{"formula": "amorphous InGaZnO4", "case": "O vacancy holding two H (charge +1; as one H on metal and a hydroxyl; the missing O was bonded to 1 In and 2 Ga; nearest metals Ga at 2.0 Å, Ga at 2.2 Å, In at 2.3 Å, Zn at 2.9 Å and Zn at 3.0 Å)", "xc": "HSE06 on r2SCAN geometries", "remark": "not checked against measurements; a learned potential made the glass; it may ionize in a larger cell; this form is never the stable one in HSE06", "rms EPR linewidth ΔB_rms (whole pattern, In, Ga and H hyperfine structure) [mT]": 687.9, "rms width of the whole ESR spectrum from In, Ga and H hyperfine coupling with the dominant nucleus omitted [mT]": 41.3, "participation ratio (PR) of the spin density as a fraction of a roughly 170-atom cell": 0.030}
{"formula": "amorphous Ga2O3", "case": "O vacancy (charge +1; the missing O was bonded to 3 Ga; nearest metals Ga at 1.7 Å, Ga at 2.0 Å, Ga at 2.3 Å, Ga at 3.1 Å and Ga at 3.2 Å)", "xc": "r²SCAN", "remark": "not checked against measurements; a learned potential made the glass; this form is never the stable one in HSE06", "rms EPR linewidth ΔB_rms (whole pattern, In, Ga and H hyperfine structure) [mT]": 126.0, "rms width of the whole ESR spectrum from In, Ga and H hyperfine coupling with the dominant nucleus omitted [mT]": 5.5, "participation ratio (PR) of the spin density as a fraction of a roughly 180-atom cell": 0.024}
{"formula": "amorphous In-Ga-Zn oxide (In:Ga:Zn = 1:1:2)", "case": "O vacancy (charge +1; the missing O was bonded to 3 In and 1 Zn; nearest metals In at 2.0 Å, Zn at 2.0 Å, In at 2.4 Å, In at 2.8 Å and Zn at 3.7 Å)", "xc": "HSE06 on r2SCAN geometries", "remark": "not checked against measurements; a learned potential made the glass; this form is never the stable one in HSE06", "rms EPR linewidth ΔB_rms (whole pattern, In, Ga and H hyperfine structure) [mT]": 260.2, "rms width of the whole ESR spectrum from In, Ga and H hyperfine coupling with the dominant nucleus omitted [mT]": 37.9, "participation ratio (PR) of the spin density as a fraction of a roughly 160-atom cell": 0.060}
{"formula": "amorphous indium-gallium oxide (1:1 In:Ga)", "case": "O vacancy (charge +1; the missing O was bonded to 1 In and 2 Ga; nearest metals In at 1.5 Å, Ga at 1.8 Å, Ga at 3.5 Å, Ga at 3.5 Å and In at 3.5 Å)", "xc": "HSE06 on r2SCAN geometries", "remark": "not checked against measurements; a learned potential made the glass; this form is never the stable one in HSE06", "rms EPR linewidth ΔB_rms (whole pattern, In, Ga and H hyperfine structure) [mT]": 252.1, "rms width of the whole ESR spectrum from In, Ga and H hyperfine coupling with the dominant nucleus omitted [mT]": 22.8, "participation ratio (PR) of the spin density as a fraction of a roughly 180-atom cell": 0.040}
{"formula": "amorphous mixed oxide of indium, gallium and zinc in the atomic proportions 4:1:1", "case": "O vacancy (charge +1; the missing O was bonded to 2 In and 1 Ga; nearest metals In at 1.5 Å, Ga at 2.6 Å, In at 2.7 Å, Zn at 3.2 Å and In at 4.7 Å)", "xc": "LAK on r2SCAN geometries", "remark": "not checked against measurements; a learned potential made the glass; this form is never the stable one in HSE06", "rms EPR linewidth ΔB_rms (whole pattern, In, Ga and H hyperfine structure) [mT]": 662.3, "rms width of the whole ESR spectrum from In, Ga and H hyperfine coupling with the dominant nucleus omitted [mT]": 7.6, "participation ratio (PR) of the spin density as a fraction of a roughly 170-atom cell": 0.023}
{"formula": "amorphous mixed oxide of indium, gallium and zinc in the atomic proportions 4:2:3", "case": "interstitial H (charge 0; with a neutral H atom or a hole on O)", "xc": "LAK on r2SCAN geometries", "remark": "not checked against measurements; a learned potential made the glass; such forms are almost never the stable ones; most sites ionize in HSE06", "second-moment width √M2 of the whole EPR spectrum from In, Ga and H hyperfine couplings (mean value for 4 sites) [mT]": 20.4, "square root of the second central moment of the full In, Ga and H EPR hyperfine pattern, minimum over 4 sites [mT]": 15.7, "σ of the entire EPR pattern (In, Ga and H hfs), max of 4 sites [mT]": 25.5, "1σ spread over 4 sites in the rms width of the full EPR spectrum due to In, Ga and H hyperfine splittings [mT]": 4.0}
{"formula": "amorphous Ga-Zn oxide (Ga:Zn = 1:1)", "case": "O vacancy holding one H (charge 0; as H on metal; the missing O was bonded to 1 Ga and 3 Zn; nearest metals Zn at 2.0 Å, Zn at 2.0 Å, Ga at 2.0 Å, Zn at 2.1 Å and Zn at 3.6 Å)", "xc": "LAK on r2SCAN geometries", "remark": "not checked against measurements; a learned potential made the glass; this form is never the stable one in HSE06", "rms EPR linewidth ΔB_rms (whole pattern, In, Ga and H hyperfine structure) [mT]": 80.1, "rms width of the whole ESR spectrum from In, Ga and H hyperfine coupling with the dominant nucleus omitted [mT]": 4.7, "participation ratio (PR) of the spin density as a fraction of a roughly 160-atom cell": 0.043}
{"formula": "amorphous mixed oxide of indium, gallium and zinc in the atomic proportions 3:2:1", "case": "interstitial H (charge 0; as H on metal; nearest metals Zn at 1.7 Å, Zn at 2.3 Å, Ga at 2.9 Å, Ga at 3.2 Å and Ga at 3.3 Å)", "xc": "HSE06 on r2SCAN geometries", "remark": "not checked against measurements; a learned potential made the glass; the structure isn't a minimum in HSE06; this form is never the stable one in HSE06", "rms EPR linewidth ΔB_rms (whole pattern, In, Ga and H hyperfine structure) [mT]": 16.8, "rms width of the whole ESR spectrum from In, Ga and H hyperfine coupling with the dominant nucleus omitted [mT]": 3.9, "participation ratio (PR) of the spin density as a fraction of a roughly 170-atom cell": 0.032}
{"formula": "amorphous mixed oxide of indium, gallium and zinc in the atomic proportions 2:1:3", "case": "O vacancy (charge +1)", "xc": "LAK on r2SCAN geometries", "remark": "not checked against measurements; a learned potential made the glass; such forms are almost never the stable ones; most sites may ionize in a larger cell; some sites aren't minima in HSE06", "second-moment width √M2 of the whole EPR spectrum from In, Ga and H hyperfine couplings (mean value for 17 sites) [mT]": 243.4, "square root of the second central moment of the full In, Ga and H EPR hyperfine pattern, minimum over 17 sites [mT]": 39.1, "σ of the entire EPR pattern (In, Ga and H hfs), max of 17 sites [mT]": 513.2, "1σ spread over 17 sites in the rms width of the full EPR spectrum due to In, Ga and H hyperfine splittings [mT]": 156.1}
{"formula": "amorphous gallium-zinc oxide (1:5 Ga:Zn)", "case": "O vacancy (charge +1; the missing O was bonded to 4 Zn; nearest metals Zn at 2.0 Å, Zn at 2.0 Å, Zn at 2.1 Å, Zn at 2.2 Å and Zn at 2.8 Å)", "xc": "r²SCAN", "remark": "not checked against measurements; a learned potential made the glass; it may ionize in a larger cell; this form is never the stable one in HSE06", "rms EPR linewidth ΔB_rms (whole pattern, In, Ga and H hyperfine structure) [mT]": 2.9, "rms width of the whole ESR spectrum from In, Ga and H hyperfine coupling with the dominant nucleus omitted [mT]": 1.4, "participation ratio (PR) of the spin density as a fraction of a roughly 150-atom cell": 0.166}
{"formula": "amorphous mixed oxide of indium, gallium and zinc in the atomic proportions 1:3:2", "case": "O vacancy holding one H (charge 0; as H on metal; the missing O was bonded to 2 Ga and 1 Zn; nearest metals Zn at 1.4 Å, Ga at 1.9 Å, Ga at 2.3 Å, Zn at 3.1 Å and Zn at 3.7 Å)", "xc": "r²SCAN", "remark": "not checked against measurements; a learned potential made the glass; this form is never the stable one in HSE06", "rms EPR linewidth ΔB_rms (whole pattern, In, Ga and H hyperfine structure) [mT]": 53.6, "rms width of the whole ESR spectrum from In, Ga and H hyperfine coupling with the dominant nucleus omitted [mT]": 4.1, "participation ratio (PR) of the spin density as a fraction of a roughly 170-atom cell": 0.044}
{"formula": "amorphous gallium-zinc oxide (1:2 Ga:Zn)", "case": "O vacancy (charge +1; the missing O was bonded to 3 Ga; nearest metals Ga at 1.6 Å, Ga at 1.9 Å, Ga at 2.4 Å, Zn at 3.5 Å and Zn at 3.7 Å)", "xc": "HSE06 on r2SCAN geometries", "remark": "not checked against measurements; a learned potential made the glass; this form is never the stable one in HSE06", "rms EPR linewidth ΔB_rms (whole pattern, In, Ga and H hyperfine structure) [mT]": 50.5, "rms width of the whole ESR spectrum from In, Ga and H hyperfine coupling with the dominant nucleus omitted [mT]": 35.1, "participation ratio (PR) of the spin density as a fraction of a roughly 160-atom cell": 0.047}
{"formula": "amorphous indium-zinc oxide (1:2 In:Zn)", "case": "interstitial H (charge 0; as H on metal; nearest metals Zn at 1.7 Å, In at 2.0 Å, Zn at 2.3 Å, In at 2.8 Å and In at 2.9 Å)", "xc": "HSE06 on r2SCAN geometries", "remark": "not checked against measurements; a learned potential made the glass; the structure isn't a minimum in HSE06; this form is never the stable one in HSE06", "rms EPR linewidth ΔB_rms (whole pattern, In, Ga and H hyperfine structure) [mT]": 33.4, "rms width of the whole ESR spectrum from In, Ga and H hyperfine coupling with the dominant nucleus omitted [mT]": 13.7, "participation ratio (PR) of the spin density as a fraction of a roughly 160-atom cell": 0.050}
{"formula": "amorphous indium-zinc oxide (1:1 In:Zn)", "case": "O vacancy (charge +1; the missing O was bonded to 4 In; nearest metals In at 2.1 Å, In at 2.3 Å, In at 2.4 Å, In at 2.4 Å and Zn at 3.3 Å)", "xc": "LAK on r2SCAN geometries", "remark": "not checked against measurements; a learned potential made the glass; it may ionize in a larger cell; this form is never the stable one in HSE06", "rms EPR linewidth ΔB_rms (whole pattern, In, Ga and H hyperfine structure) [mT]": 192.9, "rms width of the whole ESR spectrum from In, Ga and H hyperfine coupling with the dominant nucleus omitted [mT]": 61.5, "participation ratio (PR) of the spin density as a fraction of a roughly 160-atom cell": 0.107}
{"formula": "amorphous In-Ga oxide (In:Ga = 1:2)", "case": "O vacancy holding one H (charge 0; as H on metal; the missing O was bonded to 2 In and 1 Ga; nearest metals In at 1.8 Å, Ga at 1.9 Å, In at 2.4 Å, Ga at 3.2 Å and Ga at 3.3 Å)", "xc": "r²SCAN", "remark": "not checked against measurements; a learned potential made the glass; it may ionize in a larger cell; this form is never the stable one in HSE06", "rms EPR linewidth ΔB_rms (whole pattern, In, Ga and H hyperfine structure) [mT]": 162.1, "rms width of the whole ESR spectrum from In, Ga and H hyperfine coupling with the dominant nucleus omitted [mT]": 120.0, "participation ratio (PR) of the spin density as a fraction of a roughly 180-atom cell": 0.041}
{"formula": "amorphous Ga-Zn oxide (Ga:Zn = 5:1)", "case": "O vacancy (charge +1; the missing O was bonded to 3 Ga and 1 Zn; nearest metals Ga at 1.7 Å, Ga at 2.1 Å, Ga at 2.1 Å, Zn at 2.7 Å and Ga at 3.5 Å)", "xc": "r²SCAN", "remark": "not checked against measurements; a learned potential made the glass; this form is never the stable one in HSE06", "rms EPR linewidth ΔB_rms (whole pattern, In, Ga and H hyperfine structure) [mT]": 63.7, "rms width of the whole ESR spectrum from In, Ga and H hyperfine coupling with the dominant nucleus omitted [mT]": 9.4, "participation ratio (PR) of the spin density as a fraction of a roughly 170-atom cell": 0.044}
{"formula": "amorphous mixed oxide of indium, gallium and zinc in the atomic proportions 5:1:6", "case": "interstitial H (charge 0; as H on metal; nearest metals Zn at 1.7 Å, Zn at 2.0 Å, Zn at 2.5 Å, In at 2.6 Å and Zn at 3.0 Å)", "xc": "r²SCAN", "remark": "not checked against measurements; a learned potential made the glass; the structure isn't a minimum in HSE06; this form is never the stable one in HSE06", "rms EPR linewidth ΔB_rms (whole pattern, In, Ga and H hyperfine structure) [mT]": 14.1, "rms width of the whole ESR spectrum from In, Ga and H hyperfine coupling with the dominant nucleus omitted [mT]": 8.7, "participation ratio (PR) of the spin density as a fraction of a roughly 160-atom cell": 0.057}
{"formula": "amorphous mixed oxide of indium, gallium and zinc in the atomic proportions 2:1:2", "case": "O vacancy (charge +1; the missing O was bonded to 3 In and 1 Ga; nearest metals Ga at 1.8 Å, In at 2.4 Å, In at 2.4 Å, In at 2.5 Å and Ga at 3.6 Å)", "xc": "r²SCAN", "remark": "not checked against measurements; a learned potential made the glass; this form is never the stable one in HSE06", "rms EPR linewidth ΔB_rms (whole pattern, In, Ga and H hyperfine structure) [mT]": 93.0, "rms width of the whole ESR spectrum from In, Ga and H hyperfine coupling with the dominant nucleus omitted [mT]": 17.7, "participation ratio (PR) of the spin density as a fraction of a roughly 160-atom cell": 0.040}
{"formula": "amorphous In-Ga-Zn oxide (In:Ga:Zn = 1:3:6)", "case": "O vacancy holding one H (charge 0; as H on metal; the missing O was bonded to 1 Ga and 3 Zn; nearest metals Ga at 1.8 Å, Zn at 2.0 Å, Zn at 2.0 Å, Zn at 2.6 Å and In at 3.3 Å)", "xc": "r²SCAN", "remark": "not checked against measurements; a learned potential made the glass; this form is never the stable one in HSE06", "rms EPR linewidth ΔB_rms (whole pattern, In, Ga and H hyperfine structure) [mT]": 85.3, "rms width of the whole ESR spectrum from In, Ga and H hyperfine coupling with the dominant nucleus omitted [mT]": 6.2, "participation ratio (PR) of the spin density as a fraction of a roughly 150-atom cell": 0.045}
{"formula": "amorphous mixed oxide of indium, gallium and zinc in the atomic proportions 10:1:1", "case": "O vacancy (charge +1; the missing O was bonded to 4 In; nearest metals In at 2.2 Å, In at 2.2 Å, In at 2.3 Å, In at 2.3 Å and In at 3.4 Å)", "xc": "HSE06 on r2SCAN geometries", "remark": "not checked against measurements; a learned potential made the glass; it may ionize in a larger cell; this form is never the stable one in HSE06", "rms EPR linewidth ΔB_rms (whole pattern, In, Ga and H hyperfine structure) [mT]": 175.9, "rms width of the whole ESR spectrum from In, Ga and H hyperfine coupling with the dominant nucleus omitted [mT]": 62.9, "participation ratio (PR) of the spin density as a fraction of a roughly 180-atom cell": 0.088}